First-principles data

| compound | space group | system | theory | remark | result |
|---|---|---|---|---|---|
| methylated amorphous SiO2 (a model of SiOCH), with 2.8 Si-CH3 and 1.4 OH per nm² | - | methanethiol adsorbed, 1.45 nm² cell, gas at 10 Pa | transition-state theory on optB88-vdW//r²SCAN+rVV10 | not checked against measurements; one patch of a glass that a learned potential made; the slab may have a lower form | lg θeq for molecular adsorption at 250 °C, with no reactions considered -5.8 |
| RuAl | Pm-3m | dissolved Pd, rich limits set by the pure elements or spontaneous vacancies, ignoring other compounds | r²SCAN | this method missed its lab check; this route is in doubt | Q (V_Al mechanism, equilibrium, Ru-rich, from the most stable site) 7.13 eV; equilibrium activation energy Q for diffusion via Al vacancies in the Al-rich limit, measured from its lowest-energy site 11.40 eV |